At the r²SCAN level, SrCuScS$_{3}$ in P2$_{1}$/m, no. 11 shows a bulk modulus of 65 GPa. At the r²SCAN level, Ta$_{2}$VSb in Ama2, no. 40 shows a bulk modulus of 193 GPa. At the r²SCAN level, Co$_{4}$BP$_{3}$ in Pm, no. 6 shows a bulk modulus of 226 GPa. At the r²SCAN level, ScPtAl5 in P4/mmm shows a bulk modulus of 110 GPa. According to r²SCAN, defect chalcopyrite manganese gallium sulfide has a bulk modulus of 44 GPa. At the r²SCAN level, NdOsSi$_{3}$ in I4mm, no. 107 shows a bulk modulus of 129 GPa. At the r²SCAN level, Sc$_{4}$IrGa$_{3}$ in Pmm2, no. 25 shows a bulk modulus of 90 GPa. At the r²SCAN level, Ca2Pd4GaSi3 in P-4m2 shows a bulk modulus of 112 GPa. At the r²SCAN level, europium dicarbide in C2/c, no. 15 shows a bulk modulus of 52 GPa. According to r2SCAN+U, α-CrPO4-type SrCo$_{2}$Fe(PO$_{4}$)$_{3}$ has a bulk modulus of 117 GPa. According to r2SCAN+rVV10, monoclinic CaAgScTe3 in No. 12 has a bulk modulus of 49 GPa. At the r²SCAN level, Ti4WCo5 in P4/mmm shows a bulk modulus of 178 GPa. At the r²SCAN level, Ca$_{2}$Cu$_{6}$Ge$_{5}$ in I4/mmm, no. 139 shows a bulk modulus of 93 GPa. At the r²SCAN level, Hg4OF6 in P63mc shows a bulk modulus of 97 GPa. According to r2SCAN+rVV10, Ba2PdBi5 in I4mm has a bulk modulus of 35 GPa. According to r²SCAN, Sr$_{2}$Rh$_{3}$Ge in R-3m, no. 166 has a bulk modulus of 109 GPa. According to r²SCAN, Ca$_{2}$NiIrZn in Imm2, no. 44 has a bulk modulus of 80 GPa. According to r²SCAN, ThIr2Si2 in P4/nmm has a bulk modulus of 204 GPa. According to r²SCAN, Ba2V4Te3O18 in C2/c has a bulk modulus of 36 GPa. At the r²SCAN level, MnCu3 in P63/mmc shows a bulk modulus of 136 GPa. According to r²SCAN, TiV2Al4 in I4/mmm has a bulk modulus of 137 GPa. At the r2SCAN+rVV10 level, Y5CoTe4 in I4/m shows a bulk modulus of 56 GPa. According to r²SCAN, BaAl(PO$_{4}$)$_{2}$ in P-3m1, no. 164 has a bulk modulus of 84 GPa. At the r²SCAN level, Y2Pd2Cu3 in C2/m shows a bulk modulus of 108 GPa.